Computed values

When an N vacancy in a stack of amorphous Ta2O5 sandwiched between TiN(001) electrodes, with an excess of 5.2 O per nm² (4.3 Å into the electrode, measured from interface 1, bonded to 6×Ti, 8.6×10¹³/cm²) is calculated with DFT-HSE06 (remark: one site in one model; not checked against measurements), the formation energy at the metal gate Fermi level, chemical potential from N2 molecules is 2.80 eV.
We ran DFT-HSE06 on oxygen vacancy in TiN(001)/amorphous HfO2/TiN(001) capacitor stack with 5.2 nm⁻² of additional oxygen (distance to the outermost electrode plane 9.7 Å, interface 1, in am-HfO2, coordination 4 Hf, sheet density 8.6×10¹³ cm⁻²) (remark: one site in one model; only metastable here; includes a wider rearrangement of the stack; a lone defect's would differ; not checked against measurements) and found that its formation energy at the metal gate Fermi level, chemical potential from O2 molecules is 3.20 eV, its ΔE_scav for this O taking an inner N site of the electrode, with the N displaced towards or into the interface, negative if favorable is 3.87 eV and its O transfer energy from this site to the nearer interface (negative = favourable) is 1.65 eV.
When an O vacancy in an Mo(110)/amorphous SiO2/Mo(110) stack with 1.8 more O per nm² (1.7 Å from the outermost atomic plane of the electrode at interface 1, coordinated by 2 Mo and 1 Si, 8.9×10¹³ cm⁻²) is calculated with DFT-HSE06 (remark: one site in one model; only metastable here; includes a wider rearrangement of the stack; not checked against measurements), the formation energy at the metal gate Fermi level, chemical potential from O2 molecules is 4.22 eV, the energy change on transferring O from this site to an interstitial site within the gate metal (negative if favorable) is 3.61 eV and the O transfer energy from this site to the nearer interface (negative = favourable) is 0.26 eV.
When interstitial N in a stack of amorphous Al2O3 between TaN(001) electrodes with 4.8 extra O per nm² (interface 1, outermost electrode plane, sheet density 8.0×10¹³ cm⁻²) is calculated with DFT-r2SCAN (remark: one site in one model; not checked against measurements), the formation energy at the metal gate Fermi level, chemical potential from N2 molecules is 0.99 eV.
We ran DFT-HSE06 on La on Al's site in a stack of amorphous Al2O3 between Mo(110) electrodes with 6.2 more O per nm² (distance to the outermost electrode plane 5.5 Å, interface 1, in am-Al2O3, coordination 5 O, sheet density 8.9×10¹³ cm⁻²) (remark: one site in one model; the defect moves or rebonds away from this site; includes a wider rearrangement of the stack; a hybrid's energy for a metal is a doubtful reference; not checked against measurements) and found that its formation energy at the electrode's Fermi level (against double hcp La and fcc Al) is -0.49 eV.
We ran LAK on Cl substituting for O in a Ti3AlC(001)/monoclinic HfO2(001)/Ti3AlC(001) stack (2.2 Å from the outermost atomic plane of the electrode at interface 1, coordinated by 2 Hf and 1 Ti, 7.5×10¹³ cm⁻²) (remark: one site in one model; the defect moves or rebonds away from this site; not checked against measurements) and found that its E_f(E_F,electrode) relative to molecular Cl2 and molecular O2 is 4.51 eV.
We ran DFT-PBEsol on N substituting for O in a stack of monoclinic HfO2(010) sandwiched between W(110) electrodes with 5.6 extra O atoms/nm² (1.7 Å from the outermost atomic plane of the electrode at interface 1, coordinated by 2 Hf and 2 W, 9.4×10¹³ cm⁻²) (remark: one site in one model; not checked against measurements) and found that its E_f(E_F,electrode) relative to molecular N2 and molecular O2 is 2.31 eV.
When Si on Al's site in a stack of amorphous Al2O3 between W(110) electrodes with 6.2 more O per nm² (distance to the outermost electrode plane 3.1 Å, interface 1, in am-Al2O3, coordination 4 O, sheet density 8.8×10¹³ cm⁻²) is calculated with DFT-HSE06 (remark: one site in one model; a hybrid's energy for a metal is a doubtful reference; not checked against measurements), the formation energy at the electrode's Fermi level (against Si and fcc Al) is 1.23 eV.
We ran DFT-HSE06 on oxygen vacancy in Pt(111)/a-Al2O3/Pt(111) stack (distance to the outermost electrode plane 9.0 Å, interface 2, in am-Al2O3, coordination 3 Al, sheet density 9.9×10¹³ cm⁻²) (remark: one site in one model; includes a wider rearrangement of the stack; run without spin; not checked against measurements) and found that its formation energy at the metal gate Fermi level, chemical potential from O2 molecules is 2.37 eV, its energy change on transferring O from this site to an interstitial site within the gate metal (negative if favorable) is 3.22 eV and its O transfer energy from this site to the nearer interface (negative = favourable) is 1.21 eV.
When an extra O atom at an interstitial site in a stack of monoclinic HfO2(010) between Mo(110) electrodes (separation of 1.5 Å from the electrode's top atomic plane facing interface 1, areal concentration 9.4×10¹³ cm⁻²) is calculated with DFT-HSE06 (remark: one site in one model; not checked against measurements), the formation energy at the metal gate Fermi level, chemical potential from O2 molecules is -4.41 eV.
When interstitial O in a stack of orthorhombic Hf0.5Zr0.5O2 between TiN(111) electrodes (depth in electrode 2.6 Å (from interface 1), sheet density 6.3×10¹³ cm⁻²) is calculated with DFT-r2SCAN (remark: one site in one model; only metastable here; not checked against measurements), the formation energy at the metal gate Fermi level, chemical potential from O2 molecules is 1.15 eV.
We ran DFT-r2SCAN on H at O's lattice site in an m-HfO2(010) stack between Pt(111) electrodes (1.7 Å from the outermost atomic plane of the electrode at interface 1, coordinated by 2 Hf and 1 Pt, 9.4×10¹³ cm⁻²) (remark: one site in one model; not checked against measurements) and found that its E_f(E_F,electrode) relative to molecular H2 and molecular O2 is 2.28 eV.
We ran DFT-HSE06 on Al on Zr's site in a stack of orthorhombic Hf0.5Zr0.5O2 between W(001) electrodes with 6.0 more O per nm² (7-fold O-coordinated site in o-Hf0.5Zr0.5O2, 3.1 Å from the outer electrode plane at interface 1, 7.5×10¹³ cm⁻²) (remark: one site in one model; a hybrid's energy for a metal is a doubtful reference; not checked against measurements) and found that its E_form at the electrode's E_F, chemical potentials from fcc Al and hcp Zr is 1.76 eV.
We ran DFT-HSE06 on C substituting for O in a TaC(001)/monoclinic HfO2(001)/TaC(001) stack (1.3 Å from the outermost atomic plane of the electrode at interface 1, coordinated by 2 Hf and 1 Ta, 7.5×10¹³ cm⁻²) (remark: one site in one model; the defect moves or rebonds away from this site; not checked against measurements) and found that its energy of formation with respect to graphite and isolated O2 molecules, with the Fermi level set by the electrode is 5.50 eV.
When La substituting for Zr in a TiN(001)/monoclinic ZrO2(010)/TiN(001) stack (2.7 Å from the outermost atomic plane of the electrode at interface 1, coordinated by 1 N and 6 O, 9.2×10¹³ cm⁻²) is calculated with LAK (remark: one site in one model; not checked against measurements), the energy of formation with respect to double hexagonal close-packed lanthanum and hexagonal close-packed zirconium, with the Fermi level set by the electrode is 0.08 eV.
We ran DFT-HSE06 on oxygen vacancy in TiN(001)/amorphous Al2O3/TiN(001) capacitor stack with 5.2 nm⁻² of additional oxygen (distance to the outermost electrode plane 7.7 Å, interface 2, in am-Al2O3, coordination 4 Al, sheet density 8.6×10¹³ cm⁻²) (remark: one site in one model; only metastable here; includes a wider rearrangement of the stack; a lone defect's would differ; not checked against measurements) and found that its formation energy at the metal gate Fermi level, chemical potential from O2 molecules is 4.23 eV, its energy change on transferring O from this site to an interstitial site within the gate metal (negative if favorable) is 5.97 eV and its O scavenging energy with this site's O substituting at an already empty N site in the electrode (negative = energy gain) is -0.23 eV.
We ran LAK on the Ti site occupied by Al in a stack of amorphous SiO2 between two TiN(001) contacts with an extra 1.7 O per nm² (outermost electrode layer at interface 1, site coordinated by 5 N, 8.6×10¹³ cm⁻²) (remark: one site in one model; not checked against measurements) and found that its E_form at the electrode's E_F, chemical potentials from fcc Al and hcp Ti is 1.80 eV.
We ran LAK on the O site occupied by Cl in a stack of amorphous SiO2 between two Ru(0001) contacts with an extra 1.1 O per nm² (distance to the outermost electrode plane 9.8 Å, interface 2, in am-SiO2, coordination 2 Si, sheet density 10.5×10¹³ cm⁻²) (remark: one site in one model; the defect moves or rebonds away from this site; a lone defect's would differ; not checked against measurements) and found that its E_f(E_F,electrode) relative to molecular Cl2 and molecular O2 is 4.75 eV.
When a Ta vacancy in a stack of monoclinic HfO2(001) between TaN(001) electrodes (in the electrode's outer plane at interface 1, at a site bonded to 4 N + 1 O, 7.5×10¹³ per cm²) is calculated with DFT-HSE06 (remark: one site in one model; includes another atom's leaving its site; includes a wider rearrangement of the stack; a hybrid's energy for a metal is a doubtful reference; not checked against measurements), the formation energy at the electrode's Fermi level (against bcc Ta) is -0.30 eV.